crystal & space group & functional & ρ$_{calc}$ [g/cm³] & observed \\
\hline
triclinic CoLaO$_3$ & P$\bar{1}$ & r²SCAN+U & 7.12 & CoLaO3 (R-3c): density 7280 kg/m³, or 7.28 g/cm³ (298 K, theoretical density from lattice constants) \\